First-principles data

ScZr₂Co (space group Pnma, No. 62), (110)-oriented surface, t_film = 7.6 Å by r2SCAN+rVV10 (remark: doubtful: it includes the strain energy of another functional's geometry) → surface energy σ 1.92 J m-2
MoPt₃Pd₃ (space group P6₃/m, No. 176), (0001)-oriented surface, t_film = 6.7 Å by vdW-DF3-opt2 → surface energy σ 2.03 J m-2
LiOsF6 (space group R-3), (10-10) surface, 4.6 Å film by DFT-PBEsol → surface energy σ 0.15 J m-2
NaLiZnSe₂ (space group C2/m, No. 12), (001)-oriented surface, t_film = 7.9 Å by SevenNet-l3i5 (machine-learned potential) → surface energy σ 0.26 J m-2
hexagonal lanthanum oxysulfide (space group P-3m1, No. 164), (11-20)-oriented surface, t_film = 4.0 Å by PET-OMat-S (machine-learned potential) → surface energy σ 0.74 J m-2
WAg (space group Cmme, No. 67), (001)-oriented surface, t_film = 9.3 Å by r2SCAN+D3(BJ)-ATM (remark: doubtful: it includes the strain energy of another functional's geometry) → surface energy σ 1.35 J m-2
BaPdSn₃ (space group I4mm, No. 107), (100)-oriented surface, t_film = 9.8 Å by hybrid DFT (HSE06) (remark: doubtful: it includes the strain energy of another functional's geometry) → surface energy σ 0.63 J m-2
MnAu₄Ag (space group P4/mmm, No. 123), (110)-oriented surface, t_film = 9.5 Å by hybrid DFT (HSE06) (remark: not the ground state; doubtful: it includes the strain energy of another functional's geometry) → surface energy σ 0.82 J m-2
LaAuO (space group R-3m), (11-20) surface, 6.1 Å film by MACE-MPA-0 (machine-learned potential) → surface energy σ 0.67 J m-2
InAuAs₂ (space group C2/m, No. 12), (010)-oriented surface, t_film = 7.4 Å by r2SCAN+SOC (remark: doubtful: it includes the strain energy of another functional's geometry) → surface energy σ 0.71 J m-2
half-Heusler NbCoGe, (110)-oriented surface, t_film = 14.0 Å by HISS (remark: doubtful: it includes the strain energy of another functional's geometry) → surface energy σ 2.89 J m-2
Sc₂Cu₂Sn (space group P4/mbm, No. 127), (101)-oriented surface, t_film = 9.3 Å by DFT (LDA) (remark: doubtful: it includes the strain energy of another functional's geometry) → surface energy σ 1.88 J m-2